Computed values

Within r2SCAN meta-GGA, Ni2V4O9 [Cc] is found to have a shear modulus of 80 GPa and a Young's modulus of 213 GPa. Within r²SCAN+rVV10, Ga2Te2S [Cc] is found to have a shear modulus of 19 GPa and a Young's modulus of 48 GPa. Within r2SCAN meta-GGA, TmScIn [P6_3/mmc] is found to have a shear modulus of 41 GPa and a Young's modulus of 103 GPa. Within r2SCAN meta-GGA, Ag2MgSiTe4 [I-42m] is found to have a shear modulus of 14 GPa and a Young's modulus of 39 GPa. Within r2SCAN meta-GGA, CrFe14Si [Cmmm] is found to have a shear modulus of 64 GPa and a Young's modulus of 171 GPa. Fe21O23 [P1] was studied in r²SCAN+U, where its shear modulus equals 65 GPa and its Young's modulus equals 173 GPa. Within r²SCAN+rVV10, ThPd5Ag2 [I4/mmm] is found to have a shear modulus of 51 GPa and a Young's modulus of 137 GPa. KNd3Te4 [R-3m] was studied in r²SCAN+rVV10, where its shear modulus equals 20 GPa and its Young's modulus equals 51 GPa. LaCu3Si2 [C2/m] was studied in r2SCAN meta-GGA, where its shear modulus equals 55 GPa and its Young's modulus equals 142 GPa. anorthite (CaAl2Si2O8) [P-1] was studied in r²SCAN+rVV10, where its shear modulus equals 44 GPa and its Young's modulus equals 113 GPa. In experiments on it, the shear modulus is 38 GPa (Ca-feldspar) and the Young's modulus is 99 GPa (Ca-feldspar). Ni2Co(PO4)2 [P2_1] was studied in r²SCAN+U, where its shear modulus equals 57 GPa and its Young's modulus equals 145 GPa. Fe7Ni3 [C2/m] was studied in r2SCAN meta-GGA, where its shear modulus equals 69 GPa and its Young's modulus equals 183 GPa.